| formula | symmetry | system | method | remark | result |
|---|---|---|---|---|---|
| one rhodium atom on free-standing graphene with a six-atom hole (one ring) whose 6 rim atoms each carry one fluorine atom | - | - | r²SCAN+rVV10 | this method missed its lab check; a lower state that displaces an atom of the sheet isn't counted | E_bind at the most favourable binding site, free-atom reference, positive when bound 1.84 eV; most favourable site energy per Rh atom relative to bulk Rh 3.95 eV; ΔE at the most stable site, relative to an adatom on the defect-free sheet -0.45 eV |
| rutile tin dioxide | P42/mnm, #136 | vacancy on the oxygen sublattice, charge 0, atom: O with 3 Sn at 2.07 to 2.08 Å, 2.9 Å from the defect | HSE06 ΔSCF on r²SCAN geometries | such values missed their lab check | ΔBE(O 1s) vs. defect-free bulk -0.05 eV |
| C | Fd-3m | La on C's site, charge -1, no free-carrier scattering, 1e20 defects/cm³ | HSE06 (partly with r²SCAN force constants) + T-matrix and Boltzmann transport | the same calculation in r2SCAN missed its lab check on dopants that give free carriers; from a small supercell, whose images affect the defect strongly | phonon thermal conductivity at 200 K 498 W/(m·K); phonon thermal conductivity at 400 K 401 W/(m·K); phonon thermal conductivity at 600 K 374 W/(m·K) |
| Te-doped polar orthorhombic HfO2 (Pca2₁) with Te on 6.25% of cation sites | - | stress-free, one quasi-random Hf30Te2O64 cell, uniform polarization reversal with oxygen crossing the cation planes, through Pbcm | r²SCAN+rVV10 | this method missed its lab check; real films switch at far lower fields | intrinsic switching field from the maximum slope of the energy path, forward 19.2 MV/cm; E_c,int from the path's maximum slope, backward direction 19.1 MV/cm |